First-principles data

With r²SCAN+D3(BJ)-ATM, we obtain for a substitutional Br impurity at the Se site (3-fold site) in a sheet of As2Se3 (substitution level 1/27) (remark: doubtful: the cells may differ in a second way, such as a distortion that only some of them made, so their differences needn't come from the stated change) a substitution energy of -0.22 eV.
With r²SCAN+D3(BJ), we obtain for In2Ga2BAs5 in No. 119 (remark: doubtful: the gap is so narrow that the bands may be inverted) a hole effective mass (harmonic mean over directions) of 0.071 m_e.
Calculations on Ga5AlN3As3 in No. 157 with DFT (r2SCAN) yield a density of states N(E) averaged over approximately EF ± 0.4 eV of 0.096 states/eV per atom.
Calculations on a substitutional In impurity at the Zn site (site 1 of 5) in CdZn5SSe5 in No. 156 (substitution level 1/15) with DFT-PBEsol yield a substitution energy of 1.40 eV.
Calculations on the B2PSb (11-20) surface in No. 160 (10.4 Å slab) with PET-OMat-S+D3(BJ) (machine-learned potential) yield a surface energy σ of 1.39 J m-2.
With hybrid DFT (HSE06), we obtain for the (100) surface of CsRbPdSe2 in Imm2 (15.3 Å film) an ionization energy of 2.62 eV.
Calculations on BaIrP in P213 with hybrid DFT (HSE06) yield a density of states N(E) averaged over approximately EF ± 0.4 eV of 0.243 states/eV per atom.
Calculations on Pt2Cu in No. 139 with LDA+SOC yield an enthalpy of formation of -0.08 eV per atom.
Calculations on neutral H at an interstitial site in LaCu5 in No. 216 (24-atom supercell) with DFT-PBEsol yield a density of states N(E) averaged over approximately EF ± 0.4 eV of 0.420 states/eV per atom.
Calculations on Au4Si in No. 20 with mBEEF yield a density of states N(E) averaged over approximately EF ± 0.2 eV of 0.107 states/eV per atom.
With DFT (r2SCAN), we obtain for Ru2PdNi3GeSi2 in No. 38 a computed bandgap of 0.00 eV.
Calculations on a neutral Te vacancy (next to 1 Mo and 2 Ti) in Ti2WMoTe8 in Pmm2 (24-atom cell) with optB88-vdW yield a density of states N(E) averaged over approximately EF ± 0.4 eV of 0.570 states/eV per atom.
With DFT-PBEsol, we obtain for the pyrite-type PbO2 (110) surface (3.8 Å slab) an electron affinity of 6.49 eV.
With SevenNet-0 (machine-learned potential), we obtain for a neutral Pt-on-Zn antisite (site 1 of 5) in Sr2PtZn7 in No. 115 (30-atom cell, chemical potentials of the pure elements) a formation energy of -0.81 eV.
Calculations on the (110) surface of InGaNAs in Pmc21 (16.4 Å film) with r²SCAN+D4 yield an electron affinity of 4.67 eV.
With hybrid DFT (HSE06), we obtain for a neutral Sn monovacancy in a sheet of Cu2SnCl6 (36-atom supercell) an ionization energy of 6.21 eV.